First-principles data

* ordered Cd₀.₅Hg₀.₅Se₀.₅Te₀.₅ in R3m, at 3 GPa: r2SCAN min. optical phonon freq. at Γ (imag. as negative) 14.86 1/cm
* Fe1 Se1, isolated sheet, -0.8% biaxial strain in its plane: PBE (remark: doubtful) min. optical phonon freq. at Γ (imag. as negative) 143.4 1/cm
* Mn2SiO4 in I-42m: PET-OMat-S (machine-learned potential) (remark: not the ground state; without LO-TO splitting) maximum zone-center phonon frequency (no LO-TO splitting) 864 1/cm
* F6 Li2 Mn1 in Cmmm: PBEsol total magnetic moment per atom 0.33 μB per atom
* cubic perovskite RbCdF₃, +1.5% shear strain between [001] and [110]: TPSS (remark: doubtful) directional harmonic mean hole mass ⟨1/mh*⟩⁻¹ 1.038 m_0
* ordered W₀.₅Mo₀.₅O₃ in P4mm: WC volume 14.0 A^3/atom
* ordered Si₀.₅Sn₀.₅ in Pm3̄m: LDA (remark: doubtful: it includes the strain energy of another functional's geometry) energy per atom referenced to the R3̄m structure 177.5 meV per atom
* S2 W1, isolated sheet, +1% biaxial strain in its plane: GFN1-xTB (tight binding) (remark: doubtful) directional harmonic mean hole mass ⟨1/mh*⟩⁻¹ 0.967 m_0
* Cs2Li2SiO4 in P-1, -2.4% biaxial strain in the (100) plane: PET-OMat-S+D3(BJ) (machine-learned potential) volume 15.5 A^3/atom
* ordered In₀.₅Ga₀.₅Se₀.₅Te₀.₅ in P3̄m1, +2% biaxial strain in the (0001) plane: r2SCAN+rVV10 strain energy Es 5.787 meV per atom, ⟨σ∥⟩ (tension positive) 1.542 GPa
* Li2 Pt1 in P6/mmm: PBEsol in-plane ρ0 × λ (⊥ c) 25.33 10⁻¹⁶ Ω m², ρλ figure of merit for c-axis transport 6.648 10⁻¹⁶ Ω m²
* Mo1 N2 Ta1 in P4/mmm: MACE-MPA-0 (machine-learned potential) volume 10.7 A^3/atom